DFT results

Compound & Symmetry & Theory & Theoretical VBM–CBM gap [eV] \\
\hline
Ac₃BiTe₃ & R3c & DFT-HSE06 & 1.13 \\